Computed values

## Ga-Zn-O in the amorphous phase (Ga:Zn at. ratio 5:1), H atom (neighbours Ga at 1.58 Å (which has 3 O), Ga at 2.02 Å (4 O); nearest O at 2.48 and 2.58 Å) at an O vacancy holding two H (charge +2; as one H on metal and a hydroxyl; the missing O was bonded to 3 Ga; nearest metals Ga at 1.8 Å, Ga at 2.0 Å, Ga at 2.2 Å, Ga at 3.1 Å and Zn at 3.6 Å)
HSE06 on r2SCAN geometries results
remark: such values missed their lab check, which had only other elements; a learned potential made the glass
²H C_Q: 0.085 MHz
asymmetry parameter η of the electric field gradient tensor: 0.14

## amorphous In-Ga-Zn-O (In:Ga:Zn = 4:1:1), H atom (neighbours In at 1.85 Å (which has 4 O), In at 1.99 Å (4 O), In at 2.35 Å (4 O); nearest O at 2.44 and 2.61 Å) at an O vacancy with one H 2.5 Å away (charge -1; as H on metal; the missing O was bonded to 4 In; the metals nearest to the vacant site are In at 1.9 Å, In at 2.0 Å, In at 2.0 Å, In at 2.4 Å and In at 3.7 Å)
r²SCAN results
remark: such values missed their lab check, which had only other elements; a learned potential made the glass; the structure isn't a minimum in HSE06; it may ionize in a larger cell; metals trap two of the electrons, and in HSE06 such forms are almost never as stable as charge +1; includes a lasting rearrangement of the glass
²H C_Q: 0.058 MHz
asymmetry parameter η of the electric field gradient tensor: 0.37

## amorphous In-Ga-Zn-O (In:Ga:Zn = 5:1:3), H atom (of a hydroxyl; nearest O at 0.995 and 1.73 Å; its O has Zn at 2.05 Å (which has 5 O), In at 2.15 Å (5 O), In at 2.21 Å (5 O)) at interstitial H (charge -1; as a hydroxyl; nearest metals In at 2.5 Å, In at 2.5 Å, Zn at 2.5 Å, In at 2.6 Å and In at 2.7 Å)
HSE06 on r2SCAN geometries results
remark: such values missed their lab check, which had only other elements; a learned potential made the glass; it may ionize in a larger cell; metals trap two of the electrons, and in HSE06 such forms are almost never as stable as charge +1; includes a lasting rearrangement of the glass
²H C_Q: 0.200 MHz
asymmetry parameter η of the electric field gradient tensor: 0.04

## amorphous In-Ga-Zn oxide (In:Ga:Zn = 1:4:1), H atom (neighbours Ga at 1.59 Å (which has 4 O); nearest O at 2.52 and 2.62 Å) at an O vacancy holding one H (charge +1; as H on metal; the missing O was bonded to 1 In and 2 Ga; nearest metals Ga at 2.0 Å, In at 2.1 Å, Ga at 2.2 Å, Ga at 3.1 Å and In at 3.6 Å)
r²SCAN results
remark: such values missed their lab check, which had only other elements; a learned potential made the glass
²H C_Q: 0.071 MHz
asymmetry parameter η of the electric field gradient tensor: 0.08

## In-Ga-O in the amorphous phase (In:Ga at. ratio 3:1), H atom (of a hydroxyl; nearest O at 1.027 and 1.47 Å; its O has In at 2.23 Å (which has 6 O), In at 2.24 Å (5 O), In at 2.35 Å (6 O)) at interstitial H (charge -1; as a hydroxyl; nearest metals In at 2.3 Å, In at 2.4 Å, In at 2.7 Å, In at 2.9 Å and In at 2.9 Å)
r²SCAN results
remark: such values missed their lab check, which had only other elements; a learned potential made the glass; metals trap two of the electrons, and in HSE06 such forms are almost never as stable as charge +1
²H C_Q: 0.134 MHz
asymmetry parameter η of the electric field gradient tensor: 0.15

## amorphous In-Ga-Zn-O (In:Ga:Zn = 3:1:1), H atom (neighbours Zn at 1.76 Å (which has 3 O), Zn at 1.79 Å (4 O); nearest O at 2.83 and 2.84 Å) at an O vacancy holding one H (charge +1; as H on metal; the missing O was bonded to 2 In and 2 Zn; nearest metals Zn at 1.7 Å, Zn at 1.8 Å, In at 2.5 Å, In at 2.7 Å and Zn at 3.6 Å)
r²SCAN results
remark: such values missed their lab check, which had only other elements; a learned potential made the glass
²H C_Q: 0.049 MHz
asymmetry parameter η of the electric field gradient tensor: 0.32

## Ga-Zn-O in the amorphous phase (Ga:Zn at. ratio 2:1), H atom (of a hydroxyl; nearest O at 0.966 and 2.51 Å; its O has Ga at 1.93 Å (which has 4 O), Ga at 2.15 Å (6 O)) at interstitial H (charge -1; as a hydroxyl; nearest metals Ga at 2.5 Å, Ga at 2.7 Å, Ga at 3.1 Å, Ga at 3.3 Å and Ga at 3.3 Å)
r²SCAN results
remark: such values missed their lab check, which had only other elements; a learned potential made the glass; metals trap two of the electrons; includes a lasting rearrangement of the glass
²H C_Q: 0.303 MHz
asymmetry parameter η of the electric field gradient tensor: 0.05

## amorphous In-Ga-Zn-O (In:Ga:Zn = 2:3:1), H atom (neighbours Ga at 1.64 Å (which has 3 O), In at 1.93 Å (4 O); nearest O at 2.73 and 2.73 Å) at an O vacancy holding two H (charge +2; as one H on metal and a hydroxyl; the missing O was bonded to 1 In and 2 Ga; nearest metals Ga at 1.9 Å, In at 1.9 Å, Ga at 3.1 Å, Ga at 3.2 Å and Ga at 3.6 Å)
LAK on r2SCAN geometries results
remark: such values missed their lab check, which had only other elements; a learned potential made the glass; includes a lasting rearrangement of the glass
²H C_Q: 0.078 MHz
asymmetry parameter η of the electric field gradient tensor: 0.23